Computed values

compound; space group; case; theory; result
wolframite nickel tungstate; -; -; r2SCAN+rVV10; "density 8.09 g/cm³; energy above competing phases -74 meV/atom"
orthorhombic Hf3O3N2; Cmcm; aluminum substituting for hafnium; r2SCAN, against HSE06's band edges; "defect's donor level, below the conduction-band bottom 3.47 eV; defect's acceptor level, above the valence-band top 1.11 eV; defect's deepest level, from the nearer band edge 1.11 eV"